- Ti5O6 in Cc: r2SCAN+U calculated density 4.75 g/cc, signed distance to the hull of all other phases (positive above) 41 meV atom⁻¹ [measured: TiO1.20 (alloy, cubic, Fm-3m): density = 4.803 g/cm³ (298 K, macroscopic density, quenched from 1000 C, vacancy-containing)]
- Ba₄Nd₂Cu₅TaO₁₄ in P4/mbm, #127: r2SCAN (remark: 4f moments left out) maximum magnetic moment on an individual atom 0.50 μB, μ_0M_s 0.00 T, Fermi-level spin polarization magnitude 0.00 %, energy by which FM order is favored over the best competing order -64 meV per magnetic atom
- Ca2RuN2 in I4/mmm: r2SCAN cell volume per atom 15.9 A^3/atom
- ZrIrPt2 in P4/mmm: PBEsol compression modulus 267 GPa